Simulation summary

At the HISS level, the (001) facet of Ti2GeO6 (space group P4_2/mnm) (4.4 Å thick layer) shows an EA of 2.93 eV.